First-principles data

We ran r2SCAN+rVV10 on a loss peak (mostly the antisymmetric deformation of CH3 bonded to Si) in the infrared difference spectrum (after less before, reacting groups only, field normal to the surface, 20 cm-1 line width) of the step O-SiMe3* + BCl3 → O-BCl2* + SiMe3Cl (earlier: SiMe3(NMe2) binds at O-H and loses NMe2 as HNMe2) on OH-terminated α-cristobalite SiO2(101) with 4.9 single Si-OH groups per nm² (in-plane cell area of 1.6 nm²) (remark: not checked against measurements; the product may have lower forms) and found that its infrared intensity lost (per cell, as that of one line of the same height) is 7.5 km/mol.